DFT results

r2SCAN predicts that Cr1 Ir1 Rh2 (Amm2, No. 38) has a Cr 3d PDOS per atom integrated over occupied states of 4.9, a centroid of the occupied Cr 3d PDOS (E_F = 0) of -2.45 eV, a Rh 4d PDOS per atom integrated over occupied states of 8.2, a centroid of the occupied Rh 4d PDOS (E_F = 0) of -3.29 eV, an Ir 5d PDOS per atom integrated over occupied states of 7.8 and a centroid of the occupied Ir 5d PDOS (E_F = 0) of -3.69 eV.